Calculated properties

clean bixbyite In2O3(111) surface, surface In atom (bonded to 5 O, and to Br of the adsorbate; 0.9 Å below the adsorbate-free surface's top heavy atom; one of 2 alike) beside reacted HBr (split into Br (on In) and H (on O)), adsorption density 0.56 nm⁻² by r²SCAN ΔSCF on r²SCAN+rVV10 geometries (remark: its lab check passed, but had no case like this; other products may be lower) → core-level In 3d5/2 binding-energy shift (relative to the substrate's own line) 0.24 eV, initial-state part of the In 3d5/2 shift (relative to the substrate's own line) 0.14 eV, final-state (screening) part of the In 3d5/2 shift (relative to the substrate's own line) 0.10 eV